Crystal	Symmetry	Functional	Result
ZrNF	P-3m1	r2SCAN+rVV10	ρ 4.73 g/cm^3; signed distance to the hull of all other phases (positive above) 146 meV atom⁻¹; cohesive energy per atom 6.63 eV/atom
Ag6Mo2O7ClF3	P3m1	r2SCAN meta-GGA	magnetic moment 0.00 Bohr magnetons per atom